MgAg5Ga6 (C2/m, no. 12), neutral magnesium on the silver site (MgAg) (next to 6 Ag and 6 Ga), 36-atom host supercell | AM05 | DOS within ~0.4 eV of E_F: 0.340 states/eV per atom
BaCrS2 (P4/nmm, no. 129), copper substituting for chromium (CuCr), site fraction 1/8 | GGA-PBEsol | substitution energy E_sub: -0.10 eV